Simulation summary

Hf2SrBaO6 (R3m)
functional: SevenNet-0 (machine-learned potential)
lowest optical phonon at the zone centre (negative if imaginary): -104.5 cm⁻¹

La4AsS3 (R-3m)
functional: PET-OMat-S (machine-learned potential)
lowest optical phonon at the zone centre (negative if imaginary): 66.15 cm⁻¹

high-pressure UO3
functional: r²SCAN
lowest optical phonon at the zone centre (negative if imaginary): 64.96 cm⁻¹
mean electronic relative permittivity: 5.795
long-wavelength refractive index (mean over directions): 2.407

VTiHf2O8 (C2/m)
functional: PET-OMat-S (machine-learned potential)
lowest optical phonon at the zone centre (negative if imaginary): -76.91 cm⁻¹

C6H16ClN (P31c), at 1.5 GPa
functional: rVV10
lowest optical phonon at the zone centre (negative if imaginary): 56.37 cm⁻¹

NbMo (Pm-3m), -2% uniaxial strain along [110]
functional: PET-OMAD-S (machine-learned potential)
lowest optical phonon at the zone centre (negative if imaginary): 246.7 cm⁻¹

Al3Fe2RhZr3 (P-62m)
functional: HSE
lowest optical phonon at the zone centre (negative if imaginary): 124.4 cm⁻¹

SnZnPbS3 (P3m1)
functional: PET-OMAD-S (machine-learned potential)
lowest optical phonon at the zone centre (negative if imaginary): 37.13 cm⁻¹

HgGeSe (P21/m)
functional: PET-OMat-S (machine-learned potential)
remark: doubtful: it relaxed to a cell whose proportions differ from the given one's by over 8%
lowest optical phonon at the zone centre (negative if imaginary): 13.29 cm⁻¹

BaGaO3 (Pm-3m)
functional: GGA-PBEsol
lowest optical phonon at the zone centre (negative if imaginary): 155.4 cm⁻¹

TeAsBr (P21/m)
functional: rev-vdW-DF2
lowest optical phonon at the zone centre (negative if imaginary): 53.40 cm⁻¹

CaPdRuGe2 (I-4m2)
functional: MACE-MPA-0 (machine-learned potential)
lowest optical phonon at the zone centre (negative if imaginary): 107.6 cm⁻¹

CdGaFe6 (P4/mmm)
functional: PET-OMat-S (machine-learned potential)
lowest optical phonon at the zone centre (negative if imaginary): 117.5 cm⁻¹

SnAg2Au2 (C2/c)
functional: PET-OMat-S (machine-learned potential)
lowest optical phonon at the zone centre (negative if imaginary): 32.13 cm⁻¹

Cd3Zn8 (C2/m)
functional: GGA-PBEsol
lowest optical phonon at the zone centre (negative if imaginary): 32.66 cm⁻¹

Hg2Mn2SeTe3 (Cm)
functional: MACE-MPA-0 (machine-learned potential)
lowest optical phonon at the zone centre (negative if imaginary): 19.59 cm⁻¹